Calculated properties

K2GeAs2 (Ibam), interstitial Ge by r2SCAN+rVV10 with HSE06 band edges → unpaired electron number in the q = +2 state 0.00, unpaired electron number in the q = +1 state 1, unpaired electron number in the q = 0 state 0.00, unpaired electron number in the q = -1 state 1
BaSr₂O₃ (P-3m1), Li(Sr) center by r2SCAN with HSE06 band edges (remark: further charges may be stable) → unpaired electron number in the q = +1 state 0.00, unpaired electron number in the q = 0 state 1, unpaired electron number in the q = -1 state 0.00
calcium dihydrogen diphosphate (CaH₂P₂O₇) (C2/c), N(O) center, site 4e at 0 0.53 0.25 by r2SCAN with HSE06 band edges → unpaired electron number in the q = +3 state 0.00, unpaired electron number in the q = +2 state 1, unpaired electron number in the q = +1 state 0.00, unpaired electron number in the q = 0 state 1, unpaired electron number in the q = -1 state 0.00
Li₄WO₅ (P-1), Cl(O) center, site 2i at 0.28 0.01 0.25 by r2SCAN with HSE06 band edges (remark: further charges may be stable) → unpaired electron number in the q = +1 state 0.00, unpaired electron number in the q = 0 state 1, unpaired electron number in the q = -1 state 0.00
PdSe (P42/mbc), interstitial Se by r2SCAN with HSE06 band edges (remark: further charges may be stable) → unpaired electron number in the q = +4 state 0.00, unpaired electron number in the q = +3 state 1, unpaired electron number in the q = +1 state 1, unpaired electron number in the q = 0 state 0.00
BaSc₂Te₄ (Pnma), Zr(Sc) center, site 4c at 0.08 0.25 0.9 by r2SCAN+rVV10 with HSE06 band edges → unpaired electron number in the q = +1 state 0.00, unpaired electron number in the q = 0 state 1
beryllium hypophosphite (Be(H₂PO₂)₂) (P4₁2₁2), Hᵢ center by r2SCAN+rVV10 with HSE06 band edges → unpaired electron number in the q = +1 state 0.00, unpaired electron number in the q = 0 state 1, unpaired electron number in the q = -1 state 0.00
La2Ti2O7 (P21), N on O's site, site 2a at 0.27 0.66 0.59 by r2SCAN with HSE06 band edges → unpaired electron number in the q = +3 state 2, unpaired electron number in the q = +2 state 1, unpaired electron number in the q = +1 state 0.00, unpaired electron number in the q = -1 state 0.00
La₂SiO₄Se (Pbcm), Al(Si) center by r2SCAN with HSE06 band edges → unpaired electron number in the q = +1 state 0.00, unpaired electron number in the q = 0 state 1, unpaired electron number in the q = -1 state 0.00
half-Heusler TaPtGa, Vac(Ga) center by r2SCAN with HSE06 band edges (remark: further charges may be stable) → unpaired electron number in the q = +1 state 0.00, unpaired electron number in the q = 0 state 1, unpaired electron number in the q = -1 state 2, unpaired electron number in the q = -2 state 1, unpaired electron number in the q = -3 state 0.00
yttrium oxyfluoride (YOF) (Pnma), Mg(Y) center by r2SCAN with HSE06 band edges (remark: further charges may be stable) → unpaired electron number in the q = 0 state 1, unpaired electron number in the q = -1 state 0.00
Ag₂Ta₄O₁₁ (R-3c), W(Ta) center, site 6b at 0 0 0 by r2SCAN with HSE06 band edges → unpaired electron number in the q = +1 state 0.00, unpaired electron number in the q = 0 state 1, unpaired electron number in the q = -1 state 2, unpaired electron number in the q = -2 state 3
shandite-type Co₃InSnS₂, O(S) center by r2SCAN with HSE06 band edges → unpaired electron number in the q = +1 state 1, unpaired electron number in the q = 0 state 0.00
NaCl-type barium telluride, Vac(Ba) center by r2SCAN+rVV10 with HSE06 band edges → unpaired electron number in the q = -1 state 1, unpaired electron number in the q = -2 state 0.00
MgHg3S4 (P-43m), Ce on Hg's site by r2SCAN+rVV10 with HSE06 band edges (remark: further charges may be stable) → unpaired electron number in the q = +2 state 0.00, unpaired electron number in the q = +1 state 1
GaAl₂Sb₃ (Cc), Vac(Al) center, site 4a at 0.0 0.42 1.0 by r2SCAN+rVV10 with HSE06 band edges (remark: further charges may be stable) → unpaired electron number in the q = +1 state 0.00, unpaired electron number in the q = -1 state 0.00, unpaired electron number in the q = -2 state 1, unpaired electron number in the q = -3 state 0.00